According to DFT-r2SCAN, HfMnCoPt (Pmmm) (biaxial ε<sub>∥</sub> = +1%, (001) plane) has a magnetic moment of 1.01 μB per atom.
According to PBEsol+SOC, Co<sub>2</sub>Pt<sub>2</sub>PdNi (P4mm) has a magnetic moment of 0.89 μB per atom.
According to DFT-HSE06, PuIn<sub>2</sub> (Cmmm) ((100)-plane biaxial strain: +2.25%, cell clamped out of plane) (remark: not the ground state) has a magnetic moment of 0.00 μB per atom.
According to DFT-r2SCAN, Co<sub>3</sub>NiGa<sub>2</sub> (P-3m1) (at the lattice parameters of Rh<sub>3</sub>NiGa<sub>2</sub>) has a magnetic moment of 0.72 μB per atom.
At the DFT-HSE06 level, Y2MnNi4Sb3 (P-4m2) shows a magnetic moment of 0.45 μB per atom.
At the PBEsol+U level, MnNiSe2O8 (P-3m1) (remark: not the ground state) shows a magnetic moment of 0.58 μB per atom.
At the optB88-vdW level, BaSrNiVO6 (F-43m) shows a magnetic moment of 0.10 μB per atom.
According to v2-sregTM, MoMnIr2 (P4/mmm) (remark: doubtful) has a magnetic moment of 0.29 μB per atom.
At the DFT-PBEsol level, CrCo (Pm-3m) (remark: doubtful) shows a magnetic moment of 1.45 μB per atom.
At the RS-DDH level, Mg2Al2MnS6 (C2/m) shows a magnetic moment of 0.45 μB per atom.
According to DFT-HSE06, Fe<sub>4</sub>STe<sub>3</sub> (P4mm) (biaxial ε<sub>∥</sub> = +3%, (001) plane) has a magnetic moment of 0.99 μB per atom.
According to PBEsol0, eriochalcite (H<sub>4</sub>CuO<sub>2</sub>Cl<sub>2</sub>) (2.5 GPa) has a magnetic moment of 0.11 μB per atom.
At the DFT-PBEsol level, UNiSn<sub>2</sub> (P4/nmm) (remark: not the ground state) shows a magnetic moment of 0.40 μB per atom.
According to vdW-DF-C09, Co<sub>2</sub>CrGaO<sub>6</sub> (R3) has a magnetic moment of 0.30 μB per atom.
At the PBEsol+SOC level, DyFe3B2 (P6/mmm) shows a magnetic moment of 1.19 μB per atom.
According to DFT-PBEsol, Cs<sub>2</sub>FeF<sub>6</sub> (P-3m1) (AFM stacking of FM (10-10) layers) has a magnetic moment of 0.11 μB per atom.